First-principles data

CH2N(a) → CH2(a) + N(a) on the Mo(111) facet; harmonic transition-state theory on r2SCAN+rVV10//rev-vdW-DF2 (remark: the same calculation in rev-vdW-DF2 missed its lab check on barriers); log10(k1/s⁻¹), forward step, T = 200 °C 6.1; log10(k1/s⁻¹), forward step, T = 300 °C 7.4; log10(k1/s⁻¹), forward step, T = 400 °C 8.3; log10(k_rev/s⁻¹) at 300 °C, per site at unit coverages 1.3